Task: estimate the MACE-MPA-0 (machine-learned potential) result for CsNaSe (F-43m) (remark: doubtful: the cell is unstable against strain in DFT).
Answer: elastic constant C11 21.11 GPa, elastic constant C12 3.84 GPa and elastic constant C44 -13.34 GPa

Q: What does DFT (PBEsol) give for SbGa2P3 (I-4m2) (remark: doubtful: the cell is unstable against strain in DFT)?
A: The elastic constant C11 is 95.19 GPa, the elastic constant C12 is 29.99 GPa, the elastic constant C13 is 53.74 GPa, the elastic constant C33 is 122.5 GPa and the elastic constant C44 is -587.5 GPa.

Q: What does SevenNet-l3i5 (machine-learned potential) give for MnAg (Pm$\bar{3}$m, #221) (remark: not the ground state)?
A: The elastic constant C11 is 114.8 GPa, the elastic constant C12 is 124.5 GPa and the elastic constant C44 is 62.00 GPa.

Q: What does MACE-MPA-0 (machine-learned potential) give for NaSr$_2$O$_6$Cl (Fm$\bar{3}$m, #225)?
A: The elastic constant C11 is 48.82 GPa, the elastic constant C12 is 62.58 GPa and the elastic constant C44 is 30.20 GPa.

Task: estimate the PET-MAD-S 1.6 (machine-learned potential) result for Pd$_5$SiSn (R3m, #160).
Answer: elastic constant C11 157.6 GPa, elastic constant C12 165.7 GPa, elastic constant C13 115.6 GPa, elastic constant C33 109.8 GPa and elastic constant C44 30.91 GPa

Q: What does DFT (PBEsol) give for calcium zirconium trioxide (CaZrO$_3$) (P4mm, #99) (remark: doubtful: the cell is unstable against strain in DFT)?
A: The elastic constant C11 is 238.8 GPa, the elastic constant C12 is 59.67 GPa, the elastic constant C13 is 94.44 GPa, the elastic constant C33 is 139.5 GPa and the elastic constant C44 is -6.91 GPa.

Task: estimate the PET-OMat-S (machine-learned potential) result for tetranickel nitride (Ni$_4$N) (P$\bar{4}$3m, #215).
Answer: elastic constant C11 177.4 GPa, elastic constant C12 177.6 GPa and elastic constant C44 -2.08 GPa

Task: estimate the SevenNet-l3i5 (machine-learned potential) result for CoAgAl (F$\bar{4}$3m, #216) (remark: not the ground state).
Answer: elastic constant C11 111.9 GPa, elastic constant C12 122.8 GPa and elastic constant C44 -25.23 GPa